amorphous SiO₂ slab bearing 4.1 OH per square nanometer of surface, band of the bend of OH bonded to Si (mixed with the Si-O stretch of OH bonded to Si; motion of the slab's own bonds; the higher in wavenumber of 2 such; one mode per cell) at the reacting site after the step O-H* + HfCl4 → O-HfCl3* + HCl, 1.5 nm² supercell by r²SCAN+rVV10 (remark: one small patch, and a learned potential made the glass; the product may have lower forms) => band composition (share of the assigned motion) 45 %